- ZrNi4Cd in No. 216: DFT (r2SCAN) modulus of rigidity (G) 81 GPa, elastic modulus 211 GPa
- NiTi11O24 in No. 12: r2SCAN+U atomic volume 10.3 Å³/atom
- Ba3BiI3 in No. 214, V_I^0 defect, I-rich: r2SCAN+rVV10 defect formation energy 3.75 eV
- Ba2ZrTiS6 in No. 7: DD-r2SCANH with spin-orbit coupling excess of the smallest direct bandgap over the fundamental bandgap at the DD-r2SCANH level 0.02 eV
- LuIn3O6 in No. 24: DFT (r2SCAN) calculated density 7.65 g/cm³, energy relative to competing phases 18 meV atom⁻¹, E_coh per atom 5.16 eV/atom
- LaAg3Se3 in No. 148: r2SCAN+rVV10 magnetization M 0.00 μB per atom
- Hf5Cd2B8 in No. 164: DFT (r2SCAN) modulus of rigidity (G) 103 GPa, elastic modulus 259 GPa
- K4(HNO3)3(NO3)4 in No. 146, no spin: r2SCAN+rVV10 calculated density 2.13 g/cm³, E_coh per atom 3.80 eV/atom